formula	system	functional	average Bader charge per Nd atom [e]	average Bader charge per Zr atom [e]	average Bader charge per O atom [e]
Nd-doped m-ZrO2 (P21/c), 6.25 cat% Nd, with 1.56% compensating O vacancies	epitaxial constraint: polar phase (111), biaxial strain +2%, orientation of lowest energy for this phase, 1 SQS, Zr30Nd2O63	r2SCAN+rVV10	2.19	2.67	-1.34